Calculated properties

At the DFT (r2SCAN) level, Ta2NbVO10 in Pm shows a mixing energy relative to Ta3NbO10 and NbV3O10 in the Pm structure of 12.93 meV/atom.